Computed values

NbPt2Sn2 (R3m, No. 160) | DFT (r2SCAN) | E_f: -0.34 eV per atom
Sr2Sn3Bi3 (R-3m, No. 166) | DFT (r2SCAN) | E_f: -0.41 eV per atom
Na16In2S7 (P4/mmm, No. 123) | r2SCAN+rVV10 | E_f: -1.07 eV per atom
Cs2CuHCl6 (I4/mmm, No. 139) | r2SCANh | E_f: -1.31 eV per atom